First-principles data

r²SCAN+rVV10 predicts that the etch step (*O)SiF3 + HCl(g) → *OH + SiClF3(g) (HCl breaking the last Si-O back bond; once the site has reacted with 2 HF) on NH2-terminated α-cristobalite SiO2(101) at 4.9 NH2 nm⁻² (1.63 nm² slab model) (remark: not checked against measurements; a better way to the gas may need less; the surface is metastable, as it has a lower form) has an E_des of the gaseous product of 0.48 eV.